| Formula | Symmetry | Theory | Remark | Formation energy per atom [eV per atom] |
|---|---|---|---|---|
| tetragonal Li8O3S | P-42m, no. 111 | GGA-PBE | doubtful: it includes the strain energy of another functional's geometry | -1.5 |